r²SCAN gives BeSiAsP (space group I2_12_12_1, No. 24) (at 300 K) a frequency below which heat is carried in 100 nm grains (50%) of 121 cm-1 and a frequency below which heat is carried in 100 nm grains (90%) of 205 cm-1.
r²SCAN predicts that HoMoO4Cl (space group C2/m) has an isochoric specific heat at 298 K of 0.381 J/(g K).
r²SCAN predicts that MgCdS2 (space group Pna21) (at 300 K) has a median free path (heat carriers) of 220 nm, a median speed (heat carriers) of 2.2 km/s and a median lifetime (heat carriers) of 88 ps.
HSE06 + SOC gives Ba2SiP2 (space group P2_1/c, No. 14) a undoped conductivity over relaxation time (600 K) of 0.0019 ×10¹⁸ per Ω m s and a undoped conductivity over relaxation time (900 K) of 0.048 ×10¹⁸ per Ω m s.